Within HSE06 hybrid DFT, Ag1 Br6 K2 Mn1 (C2/m, monoclinic) (ferromagnetically ordered) is found to have a largest spin moment on one atom of 4.261 μB.
Within PET-OMAD-S (machine-learned potential), TaCu6Al5 (Cmmm) (+0.8% biaxial strain in the (001) plane) is found to have a volume of 13.4 Å³/atom.
Al4CN2S (I-42m) was studied in DFT (PBEsol), where its shear modulus (Hill average) equals 88.98 GPa, its Young's modulus (Hill average) equals 223.5 GPa, its elastic constant C11 equals 233.3 GPa, its elastic constant C12 equals 113.3 GPa and its elastic constant C13 equals 118.8 GPa.
Nb5Cd (Cmmm) was studied in DFT-LDA, where its density of states within about 0.2 eV of the Fermi level equals 0.893 states/eV per atom.
Within r2SCAN meta-GGA, Ni3 Pb4 Pt2 (P3m1, trigonal) (-1.5% (0001) biaxial strain) is found to have a volume of 18.6 Å³/atom.
Within HSE06 hybrid DFT, In2 Pb3 S3 Te3 (R3m, rhombohedral) is found to have a calculated band gap of 0.00 eV.
Ag1 Au7 Cu1 Sn3 (Imm2, orthorhombic) (+2.4% [010] uniaxial strain, lateral dimensions fixed) was studied in HISS, where its density of states within about 0.4 eV of the Fermi level equals 0.261 states/eV per atom.
WC (P4/nmm) (+2.25% biaxial strain in the (100) plane) was studied in DFT-LDA, where its density of states within about 0.2 eV of the Fermi level equals 0.483 states/eV per atom and its mean Fermi velocity equals 7.110 10⁵ m/s.
Within r2SCAN+D3(BJ), C16H15 (P-1, triclinic) (at 1 GPa) is found to have a lowest optical phonon at the zone centre (negative if imaginary) of 58.12 cm⁻¹.
Within r2SCAN meta-GGA, Rb4CdAs2 (R-3m) (on the lattice of K4CdAs2) is found to have an elastic Debye temperature of 137.0 K.
Within PET-OMAD-S (machine-learned potential), Se1 Te1 (P63/mmc, hexagonal) is found to have a bulk modulus of 63 GPa.
Au5Cu4Bi (P3m1) was studied in r2SCAN+SOC (remark: doubtful: it includes the strain energy of another functional's geometry), where its energy of formation equals 0.07 eV/atom.